First-principles data

Within r2SCAN meta-GGA, LaIr₂Ge₂ (P4/nmm) is found to have a calculated density of 11.87 g/cm³, an energy relative to competing phases of -62 meV/atom, an atomization energy per atom of 6.05 eV/atom and a density of states at the Fermi energy of 0.52 per eV per atom. RbHf₅N₆ (P3̄m1) was studied in r2SCAN meta-GGA, where its calculated density equals 11.33 g/cm³, its atomization energy per atom equals 6.81 eV/atom and its density of states at the Fermi energy equals 0.216 per eV per atom. Within r2SCAN meta-GGA, B₆AsN₄ (P3̄) is found to have a calculated density of 2.89 g/cm³, an energy relative to competing phases of 129 meV/atom, an atomization energy per atom of 6.28 eV/atom and a density of states at the Fermi energy of 0.02 per eV per atom. Within r2SCAN meta-GGA, LiAu₁₄Zn₁₀In₃ (R3) is found to have a calculated density of 13.26 g/cm³, an atomization energy per atom of 2.79 eV/atom and a density of states at the Fermi energy of 0.214 per eV per atom. Within r2SCAN meta-GGA, NdBN₂ (R3̄c) is found to have a calculated density of 6.18 g/cm³ and an energy relative to competing phases of -50 meV/atom. When it is measured, the density is 6.24 g/cm³ (rhombohedral, calculated from X-ray cell). Ti₇C₄Bi₃ (Immm) was studied in DFT (PBEsol), where its calculated density equals 7.60 g/cm³, its energy relative to competing phases equals 23 meV/atom and its density of states at the Fermi energy equals 0.62 per eV per atom. Within r2SCAN meta-GGA, PdSn2 (Cmce) is found to have a calculated density of 8.72 g/cm³, an energy relative to competing phases of 7 meV/atom, an atomization energy per atom of 3.87 eV/atom and a density of states at the Fermi energy of 0.34 per eV per atom. Within r2SCAN meta-GGA, TiNbNi₆ (Pmm2) is found to have a calculated density of 8.71 g/cm³, an energy relative to competing phases of 30 meV/atom, an atomization energy per atom of 5.20 eV/atom and a density of states at the Fermi energy of 0.63 per eV per atom. Within r2SCANh, HgIn14Ge6S28 (P-1) is found to have a calculated density of 4.55 g/cm³. Within r2SCAN+rVV10, CaMg2Te3 (P63/mmc) is found to have a calculated density of 4.67 g/cm³, an energy relative to competing phases of 38 meV/atom and an atomization energy per atom of 3.50 eV/atom. Within DFT-LDA, NbPt₇B (P4/mcc) is found to have a calculated density of 18.74 g/cm³, an energy relative to competing phases of 187 meV/atom and a density of states at the Fermi energy of 0.67 per eV per atom. Within r2SCAN+U, Ba₃FeMo₂O₁₂ (C2/c) is found to have a calculated density of 4.80 g/cm³ and an energy relative to competing phases of 61 meV/atom. Gd₄Au₂O₉ (Pbcn) was studied in r2SCAN meta-GGA, where its calculated density equals 9.37 g/cm³, its energy relative to competing phases equals 1 meV/atom and its atomization energy per atom equals 5.85 eV/atom. Ni₄CdGa₃Bi (P4/nmm) was studied in DFT (PBEsol), where its calculated density equals 9.67 g/cm³, its energy relative to competing phases equals 75 meV/atom and its density of states at the Fermi energy equals 0.42 per eV per atom. ZnSc₃InGa₄TiO₁₅ (C2) was studied in r2SCAN meta-GGA, where its calculated density equals 4.98 g/cm³, its energy relative to competing phases equals 25 meV/atom and its atomization energy per atom equals 5.68 eV/atom. defect pyrochlore CsTaTeO₆ (Imma) was studied in r2SCAN meta-GGA, where its calculated density equals 6.51 g/cm³, its energy relative to competing phases equals -85 meV/atom and its atomization energy per atom equals 5.26 eV/atom.